Simulation summary

| Compound | System | Functional | Remark | Result |
|---|---|---|---|---|
| the gas-phase abstraction Ni(dmap)2 + CH3 → Ni(CH3N(CH3)CH2CH(CH2)O)(dmap) + CH4 | dmap: 1-dimethylamino-2-propoxide | r2SCAN-D4//ωB97X-D3(BJ) | the same calculation in ωB97M-V missed its lab check on transition metals' reaction enthalpies | reaction enthalpy at 298 K -12.7 kJ/mol |
| Pt(CH3)2(CO) + Cl2 → Pt(CH3)2Cl2(CO) (gas phase, oxidative addition) | - | r2SCAN-D4//ωB97X-D3(BJ) | the same calculation in ωB97M-V missed its lab check on transition metals' reaction enthalpies | reaction enthalpy at 298 K -231.3 kJ/mol |
| the gas-phase ligand exchange SiH3N(CH3)2 + SnCl4 → SiH2ClN(CH3)2 + SnHCl3 | - | PBE0-D3(BJ)//ωB97X-D3(BJ) | not checked against measurements | reaction enthalpy at 298 K -45.6 kJ/mol |
| gas-phase protolysis Al(CH3CH(CH3)O)(CH3O)(CH3) + CH3OH → Al(CH3CH(CH3)O)(CH3O)2 + CH4 | - | PBE0-D3(BJ)//ωB97X-D3(BJ) | - | reaction enthalpy at 298 K -122.7 kJ/mol |
| vapor-phase GeH2 insertion into a bond of GeCl4 producing GeH2ClGeCl3 | - | CCSD(T)//ωB97X-D3(BJ) | - | reaction enthalpy at 298 K -200.3 kJ/mol |
| the gas-phase protolysis W(NH2)3Br2 + NH3 → W(NH2)4Br + HBr | - | ωB97M-V//ωB97X-D3(BJ) | this method missed its lab check on transition metals' reaction enthalpies; strong spin-orbit coupling is left out | reaction enthalpy at 298 K 63.2 kJ/mol; Gibbs energy of reaction at 100 °C and 1 bar 58.3 kJ/mol; Gibbs energy of reaction at 200 °C and 1 bar 56.4 kJ/mol; Gibbs energy of reaction at 300 °C and 1 bar 54.3 kJ/mol; Gibbs energy of reaction at 400 °C and 1 bar 51.9 kJ/mol |
| protonolysis reaction PtCl2(CO)2 + (CH3)2NNH2 → Pt(CH3N(CH3)NH)Cl(CO)2 + HCl in the gas phase | - | CCSD(T)//ωB97X-D3(BJ) | the same calculation in ωB97M-V missed its lab check on transition metals' reaction enthalpies | reaction enthalpy at 298 K 38.6 kJ/mol |
| the gas-phase silylation MoO2F2 + Si2Cl6 → MoO2(SiCl3)F + SiCl3F | - | PBE0-D3(BJ)//ωB97X-D3(BJ) | not checked against measurements; a species has a lower, rearranged form | reaction enthalpy at 298 K -17.7 kJ/mol |
| the gas-phase protolysis Hf(NH2)F3 + NH3 → Hf(NH2)2F2 + HF | - | PBE0-D3(BJ)//ωB97X-D3(BJ) | the same calculation in ωB97M-V missed its lab check on transition metals' reaction enthalpies | reaction enthalpy at 298 K 108.2 kJ/mol |
| gas-phase oxidative addition Rh(EtCp) + HI → RhH(EtCp)I | - | PBE0-D3(BJ)//ωB97X-D3(BJ) | the same calculation in ωB97M-V missed its lab check on transition metals' reaction enthalpies | reaction enthalpy at 298 K -244.5 kJ/mol |
| the gas-phase protolysis Si(OCH3)4 + CH3SH → Si(OCH3)3(SCH3) + CH3OH | - | PW6B95-D3(BJ)//ωB97X-D3(BJ) | - | reaction enthalpy at 298 K 55.2 kJ/mol |
| gas-phase protolysis Al(CH3CH(CH3)O)(CH3)2 + PH3 → Al(CH3CH(CH3)O)(CH3)(PH2) + CH4 | - | PBE0-D3(BJ)//ωB97X-D3(BJ) | - | reaction enthalpy at 298 K -53.9 kJ/mol |
| gas-phase formation of Al(CH3)BrCl and CH4 from Al(CH3)2Cl and HBr by protonolysis | - | r2SCAN-D4//ωB97X-D3(BJ) | - | reaction enthalpy at 298 K -158.8 kJ/mol |
| gas-phase formation of BH2Br and HBr from BHBr2 and H2 by protonolysis | - | PBE0-D3(BJ)//ωB97X-D3(BJ) | - | reaction enthalpy at 298 K 67.4 kJ/mol |
| ligand redistribution WH(O)F3(g) + SiH4(g) → WH2(O)F2(g) + SiH3F(g) | - | PBE0-D3(BJ)//ωB97X-D3(BJ) | not checked against measurements | reaction enthalpy at 298 K -3.9 kJ/mol |
| gas-phase formation of W(CH3)5Br and CH4 from W(CH3)6 and HBr by protonolysis | - | PW6B95-D3(BJ)//ωB97X-D3(BJ) | the same calculation in ωB97M-V missed its lab check on transition metals' reaction enthalpies | reaction enthalpy at 298 K -162.0 kJ/mol |
| ligand redistribution Ta(C2H5)(CH3)3Cl(g) + Zn(C2H5)2(g) → Ta(C2H5)2(CH3)3(g) + Zn(C2H5)Cl(g) | - | r2SCAN-D4//ωB97X-D3(BJ) | not checked against measurements | reaction enthalpy at 298 K 26.6 kJ/mol |
| gas-phase formation of Si(CH3)3(SCH3) and CH4 from Si(CH3)4 and CH3SH by protonolysis | - | CCSD(T)//ωB97X-D3(BJ) | - | reaction enthalpy at 298 K -65.1 kJ/mol |
| the gas-phase protolysis Cu(hfac)(vtms) + HI → Cu(vtms)I + Hhfac | Hhfac: hexafluoroacetylacetone (enol), hfac: hexafluoroacetylacetonate, vtms: vinyltrimethylsilane, SiC5H12 | PW6B95-D3(BJ)//ωB97X-D3(BJ) | the same calculation in ωB97M-V missed its lab check on transition metals' reaction enthalpies | reaction enthalpy at 298 K -13.6 kJ/mol |
| ligand redistribution HfH3I(g) + AlH3(g) → HfH4(g) + AlH2I(g) | - | PW6B95-D3(BJ)//ωB97X-D3(BJ) | not checked against measurements | reaction enthalpy at 298 K 53.6 kJ/mol |
| gas-phase ligand exchange Ta((CH3)3CN)(N(CH3)2)3 + Al(CH3)2Cl → Ta((CH3)3CN)(N(CH3)2)2Cl + Al(N(CH3)2)(CH3)2 | - | PW6B95-D3(BJ)//ωB97X-D3(BJ) | not checked against measurements | reaction enthalpy at 298 K -18.5 kJ/mol |
| the gas-phase ligand exchange RhF6 + BCl3 → RhClF5 + BCl2F | - | PW6B95-D3(BJ)//ωB97X-D3(BJ) | not checked against measurements | reaction enthalpy at 298 K -108.4 kJ/mol |
| ligand redistribution SiHCl3(g) + Ga(CH3)3(g) → SiCl3CH3(g) + GaH(CH3)2(g) | - | r2SCAN-D4//ωB97X-D3(BJ) | not checked against measurements | reaction enthalpy at 298 K -31.5 kJ/mol |
| vapor-phase GeH2 insertion into a bond of WOCl4 producing WO(GeH2Cl)Cl3 | - | r2SCAN-D4//ωB97X-D3(BJ) | the same calculation in ωB97M-V missed its lab check on transition metals' reaction enthalpies | reaction enthalpy at 298 K -178.8 kJ/mol |
| IrCl(CO)2 + HI → IrHClI(CO)2 (gas phase, oxidative addition) | - | r2SCAN-D4//ωB97X-D3(BJ) | the same calculation in ωB97M-V missed its lab check on transition metals' reaction enthalpies | reaction enthalpy at 298 K -126.7 kJ/mol |
| formation of W(CH2)(CH3)5 and CH4 from W(CH3)6 and CH3 via gas-phase abstraction | - | r2SCAN-D4//ωB97X-D3(BJ) | the same calculation in ωB97M-V missed its lab check on transition metals' reaction enthalpies; a species has a lower, rearranged form | reaction enthalpy at 298 K -33.9 kJ/mol |
| ligand redistribution HfI4(g) + SiH(CH3)3(g) → HfHI3(g) + SiI(CH3)3(g) | - | r2SCAN-D4//ωB97X-D3(BJ) | not checked against measurements | reaction enthalpy at 298 K 93.0 kJ/mol |
| gas-phase abstraction Ni(EtCp)2 + F → Ni(cyclo[C(CHCH3)CHCHCHCH])(EtCp) + HF | - | ωB97M-V//ωB97X-D3(BJ) | this method missed its lab check on transition metals' reaction enthalpies | reaction enthalpy at 298 K -212.6 kJ/mol; Gibbs energy of reaction at 100 °C and 1 bar -215.4 kJ/mol; Gibbs energy of reaction at 200 °C and 1 bar -216.4 kJ/mol; Gibbs energy of reaction at 300 °C and 1 bar -217.5 kJ/mol; Gibbs energy of reaction at 400 °C and 1 bar -218.5 kJ/mol |
| gas-phase reaction of Al(N(CH3)2)3 with Si2H6 to form Al(N(CH3)2)2(SiH3) and SiH3N(CH3)2 | - | PW6B95-D3(BJ)//ωB97X-D3(BJ) | not checked against measurements | reaction enthalpy at 298 K 26.7 kJ/mol |
| gas-phase formation of AlHCl2 and CH4 from AlH(CH3)Cl and HCl by protonolysis | - | r2SCAN-D4//ωB97X-D3(BJ) | - | reaction enthalpy at 298 K -157.4 kJ/mol |
| the gas-phase protolysis GeH(NH2)3 + NH3 → Ge(NH2)4 + H2 | - | r2SCAN-D4//ωB97X-D3(BJ) | - | reaction enthalpy at 298 K -21.3 kJ/mol |
| gas-phase reaction CH3CH2NH2 → C2H4 + NH3 | - | ωB97M(2)//PBE0-D3(BJ) | - | reaction enthalpy at 298 K 62.3 kJ/mol |